Relaxed structures from a DFT study of SiMe4 adsorbed on hydroxylated monoclinic HfO2(001), with 7.6 bridging OH per nm²

They can include metastable forms and reference structures, such as a clean host or a free molecule. Learned potentials proposed many of the starting structures, and made any amorphous part.

A slab (C4H28Hf32O72Si), relaxed in r2SCAN+rVV10 with the first 36 atoms held:
137
Lattice="10.179 0 0 0 10.3684 0 0 0 32" pbc="T T F"
H 3.292 1.962 5
H 8.381 1.962 5.001
H 3.289 7.146 5
H 8.379 7.145 5
O 3.831 1.323 5.473
O 8.92 1.323 5.473
O 3.829 6.508 5.472
O 8.919 6.507 5.472
H 0.565 0.193 5.641
H 5.654 0.192 5.641
H 0.564 5.377 5.64
H 5.653 5.374 5.643
O 4.339 3.885 5.775
O 9.429 3.885 5.775
O 4.34 9.069 5.774
O 9.429 9.069 5.774
O 1.188 0.791 6.1
O 6.277 0.791 6.099
O 1.187 5.975 6.099
O 6.276 5.973 6.1
Hf 2.993 4.966 6.691
Hf 8.083 4.966 6.691
Hf 2.994 10.15 6.691
Hf 8.083 10.15 6.691
Hf 5.069 2.405 6.925
Hf 10.159 2.406 6.925
Hf 5.069 7.59 6.924
Hf 10.158 7.59 6.924
O 1.733 3.438 7.218
O 6.823 3.437 7.218
O 1.733 8.621 7.218
O 6.823 8.621 7.218
O 3.591 1.225 8.029
O 8.681 1.225 8.029
O 3.591 6.409 8.028
O 8.681 6.409 8.028
O 4.033 3.887 8.313
O 9.124 3.887 8.312
O 4.034 9.072 8.312
O 9.123 9.072 8.312
O 0.815 1.643 8.834
O 5.904 1.643 8.835
O 0.815 6.827 8.834
O 5.903 6.828 8.835
Hf 2.462 2.772 9.204
Hf 7.553 2.771 9.203
Hf 2.462 7.956 9.202
Hf 7.552 7.955 9.202
Hf 4.699 0.217 9.656
Hf 9.789 0.218 9.655
Hf 4.699 5.402 9.655
Hf 9.79 5.402 9.656
O 1.298 4.258 9.95
O 6.389 4.261 9.943
O 1.297 9.442 9.948
O 6.386 9.442 9.947
O 3.129 1.327 10.598
O 8.219 1.327 10.597
O 3.129 6.511 10.596
O 8.219 6.511 10.596
O 3.622 3.839 10.88
O 8.714 3.838 10.877
O 3.622 9.023 10.877
O 8.71 9.024 10.877
O 0.363 0.906 11.532
O 5.449 0.901 11.534
O 0.362 6.089 11.534
O 5.45 6.087 11.535
Hf 2.057 4.95 11.823
Hf 7.143 4.946 11.818
Hf 2.055 10.134 11.821
Hf 7.144 10.133 11.819
Hf 4.286 2.399 12.274
Hf 9.382 2.401 12.273
Hf 4.287 7.585 12.273
Hf 9.373 7.583 12.271
O 0.865 3.508 12.63
O 5.957 3.495 12.613
O 0.854 8.697 12.626
O 5.949 8.693 12.628
O 2.711 1.284 13.175
O 7.806 1.28 13.171
O 2.713 6.47 13.169
O 7.795 6.464 13.168
O 8.264 3.945 13.438
O 3.177 3.954 13.448
O 3.169 9.136 13.436
O 8.26 9.132 13.44
O 5.002 1.753 14.271
O 10.093 1.757 14.274
O 10.078 6.946 14.265
O 4.992 6.951 14.275
Hf 6.77 2.753 14.534
Hf 1.67 7.947 14.54
Hf 6.765 7.947 14.543
Hf 1.683 2.761 14.551
Hf 3.747 0.21 14.795
Hf 8.839 0.213 14.793
Hf 3.738 5.409 14.803
Hf 8.836 5.396 14.786
O 0.479 4.399 15.336
O 5.58 4.401 15.294
O 0.483 9.583 15.346
O 5.575 9.586 15.34
O 2.397 1.287 15.722
O 7.49 1.29 15.718
H 1.102 5.036 15.75
H 6.199 5.017 15.736
O 2.332 6.452 15.698
O 7.483 6.47 15.714
H 1.106 10.194 15.792
H 6.195 10.195 15.791
O 2.928 3.85 16.004
O 8.002 3.847 15.998
O 2.931 9.011 15.988
O 8.011 9.027 15.996
H 3.473 3.219 16.482
H 8.537 3.201 16.465
H 3.468 8.382 16.48
H 8.545 8.383 16.466
H 5.312 6.541 17.061
H 5.554 3.372 17.696
H 3.703 6.33 17.818
C 4.757 6.554 18.005
H 7.784 5.43 18.223
H 4.824 7.577 18.389
H 4.067 3.403 18.672
C 5.147 3.58 18.688
Si 5.532 5.339 19.214
C 7.382 5.6 19.225
H 5.587 2.86 19.383
H 7.638 6.621 19.52
H 7.882 4.918 19.916
H 3.726 5.513 20.914
C 4.811 5.642 20.915
H 5.024 6.656 21.261
H 5.226 4.948 21.649

A slab (C4H28Hf32O72Si), relaxed in r2SCAN+rVV10 with the first 36 atoms held:
137
Lattice="10.179 0 0 0 10.3684 0 0 0 32" pbc="T T F"
H 3.292 1.962 5
H 8.381 1.962 5.001
H 3.289 7.146 5
H 8.379 7.145 5
O 3.831 1.323 5.473
O 8.92 1.323 5.473
O 3.829 6.508 5.472
O 8.919 6.507 5.472
H 0.565 0.193 5.641
H 5.654 0.192 5.641
H 0.564 5.377 5.64
H 5.653 5.374 5.643
O 4.339 3.885 5.775
O 9.429 3.885 5.775
O 4.34 9.069 5.774
O 9.429 9.069 5.774
O 1.188 0.791 6.1
O 6.277 0.791 6.099
O 1.187 5.975 6.099
O 6.276 5.973 6.1
Hf 2.993 4.966 6.691
Hf 8.083 4.966 6.691
Hf 2.994 10.15 6.691
Hf 8.083 10.15 6.691
Hf 5.069 2.405 6.925
Hf 10.159 2.406 6.925
Hf 5.069 7.59 6.924
Hf 10.158 7.59 6.924
O 1.733 3.438 7.218
O 6.823 3.437 7.218
O 1.733 8.621 7.218
O 6.823 8.621 7.218
O 3.591 1.225 8.029
O 8.681 1.225 8.029
O 3.591 6.409 8.028
O 8.681 6.409 8.028
O 4.033 3.887 8.313
O 9.124 3.887 8.312
O 4.034 9.072 8.312
O 9.123 9.072 8.312
O 0.815 1.643 8.835
O 5.904 1.643 8.835
O 0.815 6.827 8.834
O 5.904 6.828 8.835
Hf 2.462 2.772 9.204
Hf 7.553 2.771 9.203
Hf 2.462 7.956 9.202
Hf 7.552 7.955 9.202
Hf 4.699 0.217 9.656
Hf 9.789 0.218 9.655
Hf 4.699 5.402 9.655
Hf 9.79 5.402 9.655
O 1.298 4.258 9.95
O 6.389 4.261 9.944
O 1.297 9.442 9.948
O 6.386 9.442 9.947
O 3.129 1.327 10.598
O 8.219 1.327 10.598
O 3.129 6.511 10.596
O 8.22 6.511 10.596
O 3.623 3.839 10.88
O 8.714 3.838 10.877
O 3.622 9.023 10.876
O 8.711 9.024 10.877
O 0.363 0.906 11.532
O 5.449 0.902 11.534
O 0.363 6.089 11.534
O 5.451 6.087 11.534
Hf 2.057 4.949 11.823
Hf 7.144 4.946 11.818
Hf 2.056 10.134 11.82
Hf 7.145 10.133 11.819
Hf 4.287 2.399 12.274
Hf 9.382 2.401 12.274
Hf 4.287 7.585 12.272
Hf 9.374 7.583 12.271
O 0.865 3.508 12.63
O 5.957 3.496 12.615
O 0.855 8.697 12.627
O 5.95 8.693 12.627
O 2.711 1.284 13.175
O 7.806 1.28 13.171
O 2.714 6.47 13.169
O 7.796 6.464 13.168
O 8.264 3.945 13.438
O 3.177 3.954 13.448
O 3.17 9.135 13.436
O 8.26 9.132 13.44
O 5.002 1.754 14.271
O 10.094 1.757 14.274
O 4.993 6.949 14.273
O 10.079 6.945 14.264
Hf 6.77 2.754 14.535
Hf 1.671 7.946 14.54
Hf 6.766 7.947 14.542
Hf 1.683 2.761 14.552
Hf 3.747 0.21 14.794
Hf 8.839 0.213 14.793
Hf 3.739 5.408 14.802
Hf 8.838 5.396 14.785
O 0.479 4.399 15.337
O 5.579 4.402 15.299
O 0.483 9.583 15.346
O 5.576 9.587 15.338
O 2.398 1.287 15.722
O 7.491 1.291 15.719
H 6.2 5.017 15.741
O 2.334 6.451 15.698
O 7.484 6.471 15.713
H 1.103 5.035 15.752
H 1.106 10.193 15.793
H 6.196 10.195 15.79
O 8.003 3.849 15.999
O 2.929 3.85 16.005
O 2.932 9.011 15.987
O 8.01 9.027 15.997
H 3.474 3.219 16.482
H 8.539 3.202 16.464
H 3.471 8.384 16.48
H 8.544 8.383 16.467
H 5.304 6.609 17.026
H 5.589 3.489 17.754
H 3.716 6.464 17.836
C 4.778 6.676 17.985
H 7.808 5.551 18.214
H 4.88 7.712 18.322
H 4.09 3.557 18.707
C 5.17 3.725 18.736
Si 5.562 5.493 19.22
C 7.413 5.754 19.212
H 5.596 3.02 19.454
H 7.67 6.784 19.472
H 7.915 5.093 19.923
H 3.769 5.711 20.928
C 4.853 5.844 20.916
H 5.065 6.869 21.229
H 5.277 5.175 21.669

A slab (C4H28Hf32O72Si), relaxed in r2SCAN+rVV10 with the first 36 atoms held:
137
Lattice="10.179 0 0 0 10.3684 0 0 0 32" pbc="T T F"
H 3.292 1.962 5
H 8.381 1.962 5.001
H 3.289 7.146 5
H 8.379 7.145 5
O 3.831 1.323 5.473
O 8.92 1.323 5.473
O 3.829 6.508 5.472
O 8.919 6.507 5.472
H 0.565 0.193 5.641
H 5.654 0.192 5.641
H 0.564 5.377 5.64
H 5.653 5.374 5.643
O 4.339 3.885 5.775
O 9.429 3.885 5.775
O 4.34 9.069 5.774
O 9.429 9.069 5.774
O 1.188 0.791 6.1
O 6.277 0.791 6.099
O 1.187 5.975 6.099
O 6.276 5.973 6.1
Hf 2.993 4.966 6.691
Hf 8.083 4.966 6.691
Hf 2.994 10.15 6.691
Hf 8.083 10.15 6.691
Hf 5.069 2.405 6.925
Hf 10.159 2.406 6.925
Hf 5.069 7.59 6.924
Hf 10.158 7.59 6.924
O 1.733 3.438 7.218
O 6.823 3.437 7.218
O 1.733 8.621 7.218
O 6.823 8.621 7.218
O 3.591 1.225 8.029
O 8.681 1.225 8.029
O 3.591 6.409 8.028
O 8.681 6.409 8.028
O 4.033 3.887 8.314
O 9.124 3.887 8.313
O 4.034 9.072 8.312
O 9.123 9.072 8.312
O 0.815 1.643 8.835
O 5.904 1.644 8.835
O 0.816 6.827 8.834
O 5.904 6.829 8.835
Hf 2.462 2.772 9.204
Hf 7.553 2.771 9.203
Hf 2.463 7.956 9.202
Hf 7.552 7.956 9.202
Hf 4.699 0.218 9.656
Hf 9.789 0.218 9.655
Hf 4.699 5.403 9.655
Hf 9.79 5.402 9.655
O 6.389 4.261 9.944
O 1.297 9.442 9.948
O 6.387 9.443 9.948
O 1.298 4.258 9.951
O 3.13 1.328 10.599
O 8.22 1.328 10.598
O 3.13 6.512 10.596
O 8.221 6.511 10.596
O 3.623 3.84 10.882
O 8.715 3.839 10.878
O 3.622 9.024 10.876
O 8.711 9.025 10.877
O 0.364 0.907 11.533
O 5.45 0.903 11.535
O 0.364 6.09 11.534
O 5.451 6.087 11.534
Hf 7.145 4.947 11.818
Hf 2.058 4.95 11.824
Hf 2.057 10.134 11.82
Hf 7.146 10.134 11.82
Hf 4.287 2.4 12.275
Hf 9.383 2.402 12.274
Hf 4.288 7.585 12.272
Hf 9.375 7.584 12.271
O 0.865 3.51 12.632
O 5.957 3.499 12.617
O 0.855 8.699 12.628
O 5.951 8.694 12.627
O 2.712 1.284 13.175
O 7.807 1.282 13.172
O 2.714 6.471 13.169
O 7.798 6.465 13.167
O 8.265 3.946 13.439
O 3.177 3.954 13.45
O 3.171 9.136 13.435
O 8.261 9.133 13.441
O 5.003 1.757 14.272
O 10.095 1.757 14.276
O 4.995 6.949 14.271
O 10.081 6.946 14.264
Hf 6.771 2.756 14.538
Hf 1.673 7.947 14.54
Hf 6.767 7.948 14.541
Hf 1.684 2.763 14.554
Hf 3.748 0.211 14.793
Hf 8.84 0.214 14.794
Hf 3.74 5.409 14.802
Hf 8.84 5.396 14.786
O 0.483 4.401 15.338
O 5.579 4.403 15.305
O 0.484 9.584 15.347
O 5.577 9.589 15.335
O 2.403 1.291 15.724
O 7.492 1.293 15.72
H 6.198 5.02 15.746
O 2.336 6.451 15.699
O 7.484 6.471 15.711
H 1.106 5.038 15.753
H 1.108 10.192 15.795
H 6.196 10.199 15.787
O 2.932 3.853 16.01
O 8.007 3.85 16
O 2.932 9.013 15.984
O 8.01 9.028 15.997
H 3.485 3.212 16.464
H 8.542 3.204 16.467
H 3.472 8.389 16.481
H 8.539 8.387 16.479
H 5.319 6.751 17.009
H 3.748 6.508 17.831
H 6.017 3.762 17.89
C 4.785 6.833 17.962
H 4.783 7.892 18.235
H 7.921 6.113 18.28
H 4.481 3.695 18.776
C 5.531 3.994 18.841
Si 5.686 5.813 19.26
C 7.486 6.32 19.262
H 7.596 7.389 19.458
H 6.003 3.377 19.61
H 8.062 5.78 20.016
H 3.85 5.864 20.935
C 4.908 6.137 20.931
H 4.979 7.192 21.205
H 5.401 5.558 21.715

A slab (C4H28Hf32O72Si), relaxed in r2SCAN+rVV10 with the first 36 atoms held:
137
Lattice="10.179 0 0 0 10.3684 0 0 0 32" pbc="T T F"
H 3.292 1.962 5
H 8.381 1.962 5.001
H 3.289 7.146 5
H 8.379 7.145 5
O 3.831 1.323 5.473
O 8.92 1.323 5.473
O 3.829 6.508 5.472
O 8.919 6.507 5.472
H 0.565 0.193 5.641
H 5.654 0.192 5.641
H 0.564 5.377 5.64
H 5.653 5.374 5.643
O 4.339 3.885 5.775
O 9.429 3.885 5.775
O 4.34 9.069 5.774
O 9.429 9.069 5.774
O 1.188 0.791 6.1
O 6.277 0.791 6.099
O 1.187 5.975 6.099
O 6.276 5.973 6.1
Hf 2.993 4.966 6.691
Hf 8.083 4.966 6.691
Hf 2.994 10.15 6.691
Hf 8.083 10.15 6.691
Hf 5.069 2.405 6.925
Hf 10.159 2.406 6.925
Hf 5.069 7.59 6.924
Hf 10.158 7.59 6.924
O 1.733 3.438 7.218
O 6.823 3.437 7.218
O 1.733 8.621 7.218
O 6.823 8.621 7.218
O 3.591 1.225 8.029
O 8.681 1.225 8.029
O 3.591 6.409 8.028
O 8.681 6.409 8.028
O 4.033 3.887 8.313
O 9.124 3.887 8.312
O 4.034 9.071 8.312
O 9.123 9.072 8.312
O 0.815 1.643 8.835
O 5.904 1.643 8.835
O 0.815 6.826 8.834
O 5.903 6.828 8.835
Hf 2.463 2.771 9.204
Hf 7.553 2.771 9.202
Hf 2.462 7.955 9.202
Hf 7.552 7.955 9.202
Hf 4.699 0.217 9.656
Hf 9.789 0.217 9.655
Hf 4.699 5.402 9.655
Hf 9.79 5.401 9.655
O 1.298 4.257 9.949
O 6.389 4.261 9.943
O 1.297 9.441 9.948
O 6.386 9.441 9.947
O 3.129 1.327 10.598
O 8.219 1.326 10.597
O 3.129 6.511 10.597
O 8.22 6.51 10.596
O 3.623 3.838 10.88
O 8.714 3.837 10.877
O 3.622 9.022 10.877
O 8.711 9.023 10.877
O 0.364 0.905 11.532
O 5.449 0.899 11.534
O 0.363 6.088 11.534
O 5.45 6.085 11.536
Hf 2.058 4.949 11.823
Hf 7.144 4.945 11.818
Hf 2.056 10.133 11.821
Hf 7.145 10.132 11.819
Hf 4.286 2.397 12.274
Hf 9.382 2.4 12.273
Hf 4.287 7.584 12.273
Hf 9.374 7.582 12.272
O 0.866 3.507 12.63
O 5.959 3.492 12.611
O 0.855 8.695 12.627
O 5.95 8.691 12.629
O 2.711 1.282 13.175
O 7.807 1.278 13.17
O 2.714 6.468 13.17
O 7.796 6.462 13.169
O 8.265 3.944 13.437
O 3.178 3.953 13.447
O 3.17 9.134 13.437
O 8.26 9.13 13.44
O 5.002 1.751 14.269
O 10.094 1.756 14.274
O 4.992 6.95 14.277
O 10.078 6.944 14.265
Hf 6.771 2.75 14.532
Hf 1.67 7.945 14.54
Hf 6.766 7.945 14.544
Hf 1.683 2.76 14.551
Hf 3.748 0.209 14.795
Hf 8.84 0.211 14.792
Hf 3.739 5.407 14.803
Hf 8.837 5.394 14.786
O 0.479 4.398 15.336
O 5.582 4.399 15.288
O 0.483 9.582 15.347
O 5.576 9.584 15.34
O 2.398 1.286 15.722
O 7.491 1.288 15.718
H 1.103 5.035 15.75
H 6.201 5.013 15.733
O 2.333 6.451 15.699
O 7.484 6.468 15.715
H 1.107 10.191 15.794
H 6.196 10.194 15.791
O 2.929 3.848 16.004
O 8.003 3.843 15.996
O 2.931 9.009 15.989
O 8.012 9.025 15.996
H 3.475 3.217 16.48
H 8.538 3.197 16.463
H 3.466 8.378 16.479
H 8.547 8.381 16.465
H 5.329 6.483 17.081
H 5.561 3.284 17.644
H 3.712 6.234 17.811
C 4.761 6.461 18.018
H 7.793 5.345 18.235
H 4.813 7.472 18.434
H 4.082 3.281 18.635
C 5.16 3.469 18.644
Si 5.533 5.22 19.204
C 7.381 5.489 19.236
H 5.614 2.74 19.32
H 7.63 6.504 19.559
H 7.878 4.792 19.916
H 3.713 5.35 20.893
C 4.798 5.482 20.906
H 5.004 6.488 21.277
H 5.208 4.771 21.627
